When ZrO2:Lu (12.5 cat%) in the monoclinic P21/c phase with compensating V_O on 3.12% of sites (fully relaxed, single Zr28Lu4O62 SQS) is calculated with HSE06 on r2SCAN+rVV10 geometries (remark: not checked against measurements), the theoretical band gap (counting any defect levels) is 4.94 eV.
We ran transition-state theory on HSE06-D3(BJ)//r2SCAN+rVV10 on the reaction O-Ti(OiPr)3* + H2O → O-Ti(OH)(OiPr)2* + iPrOH (co-reactant's ligand exchange; following O-H* + Ti(OiPr)4 → O-Ti(OiPr)3* + iPrOH; the grafted Ti is bonded to one O and one OH of the surface) on amorphous InGaZnO4 with 6.9 OH per nm² (1.16 nm² cell) (remark: r2SCAN+rVV10 missed its lab check on barriers; one patch of a glass that a learned potential made; the products lie above the transition state) and found that its log10 of the rate constant of crossing the barrier in s⁻¹ (from the adsorbed state, 400 °C) is 6.1.
We ran PBEsol on r2SCAN geometries on solute Si atoms in cubic TiC (space group Fm-3m, No. 225) (element-rich limits at μi = μi(pure element) or where a vacancy formation energy reaches zero, other compounds neglected) (remark: not checked against measurements) and found that its equilibrium activation energy of diffusion as an interstitial, from its most stable site (Ti-rich) is 5.41 eV and its equilibrium activation energy of diffusion as an interstitial, from its most stable site (C-rich) is 5.59 eV.
We ran PBEsol on r2SCAN+rVV10 geometries on an M-phase (P21/c) HfO2 (-111) film with 6 layers of metal ions and vacuum on both sides (Sc-doped in the first subsurface cation layer, 2 Sc on Hf sites and 1 oxygen vacancy per 44 Å², unpassivated) (remark: not checked against measurements) and found that its solution energy (taking up bixbyite Sc2O3 and giving off monoclinic HfO2) is 0.643 eV per Sc and its change on doping in the vacuum-level step (face near the dopants minus far face) is 0.02 eV.
When the reactant complex (RC) for the addition reaction MoO2Br2 + H2O → MoO(OH)2Br2 in the gas phase (spin multiplicity 1) is calculated with PBE0-D3(BJ)//ωB97X-D3(BJ) (remark: not checked against measurements), the enthalpy at 298 K relative to the separated reactants is -29.7 kJ/mol.
We ran r2SCAN+rVV10 on RuO4 on bare alpha-Al2O3(0001) (molecularly adsorbed at 0.73 per nm²) (remark: not checked against measurements; the gap nearly closes, so it's sensitive to the cell and method) and found that its adsorption energy (negative if bound) is -1.56 eV.
When the aqueous half-reaction [Sn(H2O)6]⁴⁺ + 2 e⁻ ⇌ [Sn(H2O)5]²⁺ + H2O is calculated with ωB97M-V/C-PCM//B3LYP-D4 with no outer waters and a literature proton hydration energy (remark: the same calculation in ωB97M-V/SMD missed its lab check), the standard reduction potential vs SHE is 2.19 V.
We ran PBEsol on HSE06 geometries on a complex of a Cl-for-C substitution and O in an interstitial position (Cl_C–O_i) in 4H-SiC (4H polytype, charge 0, spin 1/2, on the quasi-cubic site of C, about Cs symmetry, nucleus: Si with 4 C at 1.90 to 1.91 Å, 3.38 Å from the atom with the most spin) and found that its net spin on the atom (in its Voronoi cell) is 0.016 electrons.